Fe₅Sn (C2/m) by r2SCAN → elastic modulus c44 109 GPa, elastic modulus c55 94.5 GPa, elastic modulus c66 45.6 GPa, elastic modulus c15 18.6 GPa, elastic modulus c25 25.1 GPa, elastic modulus c35 -40.0 GPa
Co(C₁₀H₈N₂)(C₂O₄) (C2) by r2SCAN+rVV10 → elastic modulus c46 0.0 GPa
CuMn₅Se₈ (F4̄3m) by r2SCAN → elastic modulus c11 82.7 GPa, elastic modulus c12 61.4 GPa, elastic modulus c44 29.0 GPa
Mg₄MnTe₅ (I4̄) by r2SCAN+rVV10 → elastic modulus c11 53.5 GPa, elastic modulus c12 30.6 GPa, elastic modulus c13 34.4 GPa, elastic modulus c33 49.7 GPa, elastic modulus c44 18.2 GPa, elastic modulus c66 14.4 GPa
Mg₅Sc₇ (Cm) by r2SCAN → elastic modulus c46 4.1 GPa
ScHfTi2As2 (I4mm) by r2SCAN → elastic modulus c11 196 GPa, elastic modulus c12 111 GPa, elastic modulus c13 74.8 GPa, elastic modulus c33 266 GPa, elastic modulus c44 81.5 GPa, elastic modulus c66 125 GPa
B (Pnnm) by r2SCAN → elastic modulus c11 638 GPa, elastic modulus c12 77.2 GPa, elastic modulus c13 35.6 GPa, elastic modulus c22 567 GPa, elastic modulus c23 80.3 GPa, elastic modulus c33 470 GPa
Cu₂Ga₂Ni₂Pt (C2/m) by r2SCAN → elastic modulus c46 -2.9 GPa
O₆ScY₃ (R3̄) by r2SCAN → elastic modulus c15 9.3 GPa
Sc2Pd2Zn (Immm) by r2SCAN → elastic modulus c44 17.4 GPa, elastic modulus c55 25.7 GPa, elastic modulus c66 49.7 GPa
AlPd₃Zn₂ (P3̄m1) by r2SCAN → elastic modulus c11 251 GPa, elastic modulus c12 134 GPa, elastic modulus c13 106 GPa, elastic modulus c33 277 GPa, elastic modulus c44 31.9 GPa, elastic modulus c14 38.0 GPa
HfPdGe (P21/m) by r2SCAN → elastic modulus c44 92.1 GPa, elastic modulus c55 85.7 GPa, elastic modulus c66 94.9 GPa, elastic modulus c15 -2.9 GPa, elastic modulus c25 -2.2 GPa, elastic modulus c35 3.1 GPa